Computed values

1. SrPdIn4 intermetallic in P21/m, monoclinic, lanthanum-for-strontium substitution, 1 of 4 replaced: SG4 near-Fermi-level density of states (DOS, window half-width ≈ 0.4 eV) 0.387 states/eV per atom
2. Ba2AuAg3Sn4 intermetallic in C222, orthorhombic, cesium-for-barium substitution, 1 of 6 replaced: rev-vdW-DF2 (remark: doubtful: it includes the strain energy of another functional's geometry) energy of substitution 1.86 eV
3. BaCaPtAl in R3m, K substituting for Ba, 1 in 7: DFT (r2SCAN) energy of substitution 0.60 eV
4. Cd2 S2 Te1 Zn1 in Cm, monoclinic, (010) surface plane, 4.1 Å thick film: DFT (r2SCAN) theoretical lowest direct bandgap 2.670 eV
5. Ca3PtGa3Sn2 intermetallic in P31m, trigonal, indium-for-tin substitution, 1 of 6 replaced: DFT-PBEsol energy of substitution 0.60 eV
6. Cs4KAu5 intermetallic in P4/mmm, tetragonal: WC min. optical phonon freq. at Γ (imag. as negative) 24.45 cm^-1
7. Ag4 C4 N4 S3 Te1 in Pm, monoclinic: hybrid DFT (HSE06) (remark: doubtful: it includes the strain energy of another functional's geometry) mixing energy relative to AgCNS and AgCNTe in the Pnnm structure 8.303 meV/atom
8. In1 Sb1 Se2 in R-3m, rhombohedral: DFT-PBEsol C44 40.97 GPa, VRH Poisson's ratio 0.291, longitudinal acoustic velocity (polycrystalline average) 3.490 km s⁻¹, shear sound speed (polycrystalline) 1.893 km s⁻¹, Debye temperature (elastic) 212.1 K
9. Cd2SeTe in P3m1, Bi substituting for Cd (next to 1 Se and 3 Te), 1 in 16: DFT-PBEsol energy of substitution 1.87 eV
10. CrPS3Te, Zn substituting for Cr in a sheet, 1 in 6: DFT-PBEsol conduction band minimum below the vacuum level 5.38 eV
11. NiAg2Cu2Ir2 intermetallic in Cm, monoclinic: DFT (r2SCAN) density ρ 13.54 g/cm³, mean NN distance 2.592 Å, length of lattice vector a 8.279 Å, unit-cell parameter b 3.923 Å, lattice parameter c 6.074 Å, lattice angle β of the conventional cell 102.2 °
12. barium palladium germanide (BaPd3Ge) in Imma, orthorhombic, neutral palladium vacancy (site 2 of 2), supercell size: 30 atoms, reference: pure elements: mBEEF (remark: doubtful: it includes the strain energy of another functional's geometry) E_form 1.12 eV